DFT results

zinc-blende silicon carbide, defect pair of a carbon vacancy and a carbon vacancy, most favourable atomic arrangement for each defect charge by HSE06 hybrid DFT (remark: not checked against measurements) → lowest principal value of the elastic dipole (positive if it expands the crystal) (charge +1, Fermi level at the valence band top) -25.7 eV, middle principal value of the elastic dipole (positive if it expands the crystal) (charge +1, Fermi level at the valence band top) -2.6 eV, highest principal value of the elastic dipole (positive if it expands the crystal) (charge +1, Fermi level at the valence band top) 14.4 eV
monoclinic hafnium oxide, ruthenium substituting for hafnium, most favourable atomic arrangement for each defect charge by DD-r²SCAN (remark: the supercell may bias an open shell's anisotropy; not checked against measurements) → lowest principal value of the elastic dipole (positive if it expands the crystal) (charge +1, Fermi level at the valence band top) -13.7 eV, middle principal value of the elastic dipole (positive if it expands the crystal) (charge +1, Fermi level at the valence band top) -3.5 eV, highest principal value of the elastic dipole (positive if it expands the crystal) (charge +1, Fermi level at the valence band top) 3.3 eV